Computed values

When HfTi2N3 [P-3m1] (-1.5% uniaxial strain along [0001]) is calculated with PBEsol, the calculated bandgap is 0.0 eV.

When the barium silver selenide BaAg2Se2 [I4/mmm] (-2% biaxial strain in the (001) plane) is calculated with WC, the calculated bandgap is 0.6 eV.

When the titanium zirconium tantalum silicide TiZr2Ta5Si4 [Cmm2] (-1% uniaxial strain along [010]) is calculated with rSCAN, the calculated bandgap is 0.0 eV.

When Cd4 S2 Se1 Te1 [Cm] (-3% biaxial strain in the (001) plane) is calculated with MS2, the calculated bandgap is 0.7 eV.